With PBEsol+D3, we obtain for Ba$_{2}$MgS$_{2}$I$_{2}$ (I4/mmm) a bulk modulus of 43 GPa.
Calculations on Ge$_\text{Si}$ in GdFeSi (P4/nmm) (1/8 substitution) with DFT-r2SCAN (remark: doubtful: it relaxed to a cell whose proportions differ from the given one's by over 8%) yield a density of states within about 0.4 eV of the Fermi level of 0.610 states/eV per atom, a spin polarisation near the Fermi level of -8.88 %, a net spin moment of the cell of 81.96 μB and a largest spin moment on one atom of 7.314 μB.
With MS-B86bl, we obtain for a neutral Ti-on-V antisite in a sheet of TiV2Se6 (27-atom cell) (remark: doubtful) a net spin moment of the cell of 6.656 μB.
Calculations on the (110) surface of SrAuAg (Pnma) (4.0 Å film) with SG4 yield a work function of 2.9 eV.
With DFT-PBEsol, we obtain for ZnIn$_{2}$Se$_{2}$S$_{2}$ (Cmm2) a volume of 25 Å³/atom.
With DFT-PBEsol, we obtain for In3TiSn2O6 (C2/m) a Poisson's ratio (Hill average) of 0.342, a longitudinal speed of sound in a polycrystal of 5.017 km/s, a transverse speed of sound in a polycrystal of 2.458 km/s and an elastic Debye temperature of 332.4 K.
With DFT-r2SCAN, we obtain for LiSnBr$_{3}$(010) (P2$_{1}$/m) (6.5 Å thick layer) an electron affinity of 3.6 eV.
With r2SCAN+rVV10, we obtain for Co$_{5}$Pt$_{3}$Ni$_{6}$ (P3m1) (remark: doubtful: it includes the strain energy of another functional's geometry) a formation energy of 0.0 eV/atom.